Calculated properties

SevenNet-0 (machine-learned potential) run on delta-LiAlO₂, Cd on the Al site (CdAl), 1 in 10 finished: energy of substitution = 6.6 eV
rev-vdW-DF2 run on rhombohedral CaAuAl₄Ge₂ (space group R3̄m) finished: near-Fermi-level density of states (DOS, window half-width ≈ 0.4 eV) = 0.198 states/eV per atom
HSE12s run on orthorhombic Ti₃Ge (space group Cmcm), (001) face, 9.1 Å film finished: near-Fermi-level density of states (DOS, window half-width ≈ 0.2 eV) = 0.878 states/eV per atom
optPBE-vdW run on tetragonal AcOCl (space group P4/nmm), (100) face, 10.5 Å film (remark: doubtful: it includes the strain energy of another functional's geometry) finished: surface energy per unit area = 0.9 J/m^2
PBEsol run on monoclinic Ti₄C₂O (space group C2/m), (001) face, 9.2 Å film finished: surface energy per unit area = 2.4 J/m^2
PBEsol run on YbBr2 (space group Pbcn), (110) surface, 10.1 Å film finished: valence band maximum below the vacuum level = 3.6 eV
LDA run on tetragonal Ti₈Sn (space group I4/mmm), neutral C interstitial defect (Cᵢ), 27-atom cell finished: near-Fermi-level density of states (DOS, window half-width ≈ 0.4 eV) = 1.252 states/eV per atom
PBEsol run on rhombohedral Y₂SbTe (space group R3̄m) finished: V/N = 28 Å3/atom
r²SCAN run on orthorhombic Cd₃Zn₂Se₂Te₃ (space group Imm2) finished: theoretical E_g (direct) = 1.081 eV
HSE06 run on hexagonal FeCo₄Pt (space group P6/mmm), (101̄0) face, 10.4 Å film finished: theoretical band gap = 0.0 eV
HSE06 run on hexagonal Cu₆ZnGa (space group P6̄m2), Pd on the Cu site (PdCu) (site 1 of 2), 1 in 18 finished: near-Fermi-level density of states (DOS, window half-width ≈ 0.4 eV) = 0.220 states/eV per atom
MACE-MPA-0+D3(BJ) (machine-learned potential) run on monoclinic In₆Ga₂TeSe₅S₂ (space group Cm) finished: V/N = 29 Å3/atom
LDA+U run on rhombohedral CaZrNi₂Sb₂ (space group R3m), (112̄0) face, 8.7 Å film finished: CBM depth below vacuum = 3.8 eV
r²SCAN run on cubic NbCo₂Cu (space group Fm3̄m), (110) face, 10.2 Å film finished: surface energy per unit area = 2.6 J/m^2
r²SCAN+rVV10 run on monoclinic Mn₂CoO₆ (space group C2/m) (remark: not the ground state) finished: lattice parameter a = 11.98 Å, b = 2.840 Å, cell length c = 5.497 Å, density ρ = 4.788 g/cm3, ⟨d_NN⟩ = 1.878 Å, conventional unit cell angle β = 100.9 °
LDA run on rhombohedral Ga₂Al₃BN₆ (space group R3), Ge on the Ga site (GeGa) (site 2 of 2), 1 in 8 finished: theoretical widest band gap in the vicinity of the Fermi level = 2.833 eV, theoretical HOMO-LUMO gap = 0.000 eV
BLYP run on tetragonal MgLaSn₂ (space group I4̄2m), Au on the Mg site (AuMg), 1 in 8 (remark: doubtful: it includes the strain energy of another functional's geometry) finished: energy of substitution = 0.1 eV
MS-PBEl run on Cs4O5At (space group I4) finished: near-Fermi-level density of states (DOS, window half-width ≈ 0.4 eV) = 0.275 states/eV per atom
r²SCAN run on monoclinic Pt₂S₃ (space group C2/m), B on the S site (BS) (site 3 of 3), 1 in 18 (remark: doubtful: it includes the strain energy of another functional's geometry) finished: energy of substitution = 0.9 eV
LDA run on rhombohedral La₂Rh₃Zn (space group R3̄m), Cu on the Zn site (CuZn), 1 in 4 (remark: doubtful: it includes the strain energy of another functional's geometry) finished: energy of substitution = 0.6 eV
r²SCAN+D3(BJ)-ATM run on lautite (CuAsS), Cl on the S site (ClS), 1 in 8 finished: near-Fermi-level density of states (DOS, window half-width ≈ 0.4 eV) = 0.200 states/eV per atom
HSE06 run on monoclinic Sr₆LiMgIn₄ (space group C2/m) finished: theoretical band gap = 0.0 eV
LDA run on CaMg6Cu6 (space group P6/mmm), neutral Cu vacancy, 39-atom cell, from the pure elements (remark: doubtful: it includes the strain energy of another functional's geometry) finished: formation energy = 0.8 eV
HSE06 run on rhombohedral Sc₄Ru₂ZnGa (space group R3̄m), (112̄0) face, 6.9 Å film finished: workfunction = 3.9 eV